Simulation summary

| Crystal | Symmetry | System | Functional | Remark | Result |
|---|---|---|---|---|---|
| Ge(110), with one H on each top Ge atom | - | etch step (*Ge)(*GeH)2GeCl + H2O(g) → (*Ge)(*GeH)GeCl(OH) + *GeH2 (H2O breaking the Ge-Ge chain bond), 1.36 nm² cell | r2SCAN+rVV10 | - | barrier ZPE correction (referenced to the adsorbed initial state) -0.11 eV; vibrational zero-point correction to the saddle-point energy relative to the infinitely separated reactants -0.07 eV; ΔZPE for reactant adsorption 0.04 eV; ΔZPE_rxn (separated reactants → product) 0.01 eV |
| magnesium oxide | Fm3̄m, cubic | boron–aluminum complex (B_Mg–Al_Mg), charge +1, Cs symmetry, atom: the defect's B, with 3 O and 3 Mg as neighbours | DFT-r2SCAN | - | largest wavenumber from the one-atom partial Hessian (rest of the lattice frozen) 686 cm⁻¹; middle principal Einstein frequency of the atom with the rest of the lattice held fixed 648 cm⁻¹; single-atom vibrational frequency in the softest direction with all other atoms frozen 643 cm⁻¹ |
| dinickel silicide | Pnma, orthorhombic | zinc interstitial defect (Znᵢ) | optB86b-vdW on r2SCAN geometries | not checked against measurements; it pushes an atom of Si off its site | E_sol(Zn) vs. bulk Zn 3.63 eV |
| elementary step *ScI₂ → *ScI + *I over Sc/Si-terminated ScSi(010) (lattice parameters ordered c < a < b) | - | - | r2SCAN+rVV10//rev-vdW-DF2 | the same calculation in rev-vdW-DF2 missed its lab check | energy barrier for the surface reaction from the adsorbed initial state 1.00 eV |
| amorphous InGaZnO_x (In/Ga/Zn molar ratio 1/3/6) | - | In atom (neighbours O at 2.10, 2.13, 2.17 and 2.20 Å; H at 1.87 Å; nearest metal Ga at 3.24 Å; 1.86 Å from the defect) at an O vacancy holding one H (charge +1; as H on metal; the missing O was bonded to 3 In and 1 Zn; nearest metals In at 2.2 Å, In at 2.5 Å, Zn at 2.5 Å, In at 2.5 Å and In at 3.0 Å) | LAK on r2SCAN geometries | such values missed their lab check, which had only other elements; a learned potential made the glass | ¹¹⁵In NMR quadrupolar coupling parameter C_Q 174 MHz; quadrupolar asymmetry 0.79 |
| amorphous In-Ga-Zn oxide (In:Ga:Zn = 3:1:1) | - | O atom (bonded to 2 In and 2 Zn; 2.61 Å from the defect) at interstitial H (charge -1; as a hydroxyl; nearest metals Zn at 2.3 Å, In at 2.5 Å, Zn at 2.5 Å, In at 2.7 Å and In at 3.0 Å) | DFT-r2SCAN | such values missed their lab check; a learned potential made the glass; metals trap two of the electrons, and in HSE06 such forms are almost never as stable as charge +1 | nuclear quadrupole coupling constant C_Q of ¹⁷O 2.81 MHz; quadrupolar asymmetry 0.59 |
| hafnium oxide | Pca2₁, orthorhombic | hafnium-site lanthanum (La_Hf), charge +2, spin 3/2, about C1 symmetry, nucleus: O with 3 Hf at 2.14 to 2.27 Å and 1 O at 2.29 Å, with the most spin | r2SCAN on HSE06 geometries | a lower, rearranged state exists; the ground state is unsure; the defect's images may have set the spin's place; the electron may be partly the host's own | oxygen-17 quadrupole coupling constant (QCC) -7.72 MHz; N↑ − N↓ in the atom's Voronoi cell 0.547 electrons |
| cubic boron arsenide | - | silicon–beryllium complex (Si_B–Be_B), charge 0, atom: Be with 4 As at 2.13 Å, part of the defect | PBEsol ΔSCF on r2SCAN geometries | such values missed their lab check, which had only other elements; one k-point can split like atoms by about 0.3 eV | Be 1s core-level binding energy shift relative to substitutional Be on the B site in charge state -1 0.49 eV |
| gas-phase ligand exchange Hf(N(CH3)2)4 + AlH(CH3)2 → HfH(N(CH3)2)3 + Al(N(CH3)2)(CH3)2 | - | - | collision-limit rate theory on PBE0-D3(BJ)//ωB97X-D3(BJ) | not checked against measurements; no saddle was found, and the real rate may be far lower; the pair may be trapped as a complex | log10 k_∞ at 100 °C (upper limit, k_∞ in cm³ molecule⁻¹ s⁻¹) -10.3; log10 k_∞ at 200 °C (upper limit, k_∞ in cm³ molecule⁻¹ s⁻¹) -10.2; log10 k_∞ at 300 °C (upper limit, k_∞ in cm³ molecule⁻¹ s⁻¹) -10.1; log10 k_∞ at 400 °C (upper limit, k_∞ in cm³ molecule⁻¹ s⁻¹) -10.0 |
| zinc-blende GaAs | F-43m | B on Ga's site next to a vacancy of Ga, charge -1, Cs symmetry, local vibrational mode: the highest of 3, mainly a stretch of As-B | HSE06 at r2SCAN's lattice | - | harmonic mode frequency ω (64-site supercell, Brillouin zone sampled at one point) 524 cm⁻¹ |
| rhombohedral yttrium oxyfluoride | - | nickel interstitial defect (Niᵢ) | r2SCAN with HSE06 band edges | a lower state may be missing; the carriers may be the host's own; a charge may not be stable | highest stable charge q 4 e |
| a-In-Zn-O (cation ratio In:Zn = 1:1) | - | In atom (bonded to 5 O; to 6 O without the defect; 2.81 Å from the defect) at an O vacancy (charge +2; the missing O was bonded to 2 In and 2 Zn; nearest metals Zn at 2.1 Å, Zn at 2.2 Å, In at 2.3 Å, In at 2.8 Å and In at 3.3 Å) | DFT-r2SCAN | such values missed their lab check, which had only other elements; a learned potential made the glass | ¹¹⁵In NMR quadrupolar coupling parameter C_Q 189 MHz; quadrupolar asymmetry 0.41 |
| reaction of H₃PO₄ with Si(OH)₃–OSi(OH)₃ (model compound for SiO₂) that cleaves the Si–O linkage in aqueous solution | - | without additional explicit water molecules, etchant 1 mol L⁻¹, associative route | ωB97M-V/SMD//B3LYP-D4 | this method missed its lab check | ΔE‡_elec(gas) contribution to ΔG‡ (25 °C) 72.0 kJ/mol; continuum solvation correction ΔΔG_solv to the free-energy barrier at 25 °C 15.0 kJ/mol; vibrational zero-point term in the activation Gibbs energy at T = 25 °C -8.9 kJ/mol; thermal contribution to the activation enthalpy (excluding zero-point energy) at 25 °C -1.0 kJ/mol; ΔG‡ − ΔH‡ at 25 °C (entropic term, −TΔS‡) 2.6 kJ/mol |
| the transition state for diffusion of S into the ferromagnetic Ni(100) surface | - | 1.8 S atoms/nm², between its most stable site on the surface and that 2.15 to 4.3 Å deep | rev-vdW-DF2 | the saddle leads to a state with a displaced host atom | maximum host-atom displacement 1.38 angstrom; energy cost of distorting the host lattice 2.68 eV |
| gas-phase dissociative ionization e⁻ + MgCp(SiMe3) → MgCp⁺ + SiMe3 + 2 e⁻ | - | - | B2GP-PLYP-D3(BJ)//ωB97X-D3(BJ) | not checked against measurements | thermochemical onset at 0 K 9.02 eV |
| CH₃OH* → CH₂OH* + H* on Mo(110) precovered with 5.3 Cl/nm² | - | 1.12 nm² of surface per periodic cell | harmonic transition-state theory on optB88-vdW//rev-vdW-DF2 | the same calculation in rev-vdW-DF2 missed its lab check on clean surfaces' barriers; the barrier may be too high, as the path starts above the reactants' lowest state | log10 k_fwd (s⁻¹) at 200 °C 2.9; log10 k_fwd (s⁻¹) at 300 °C 4.6; log10 k_fwd (s⁻¹) at 400 °C 5.8 |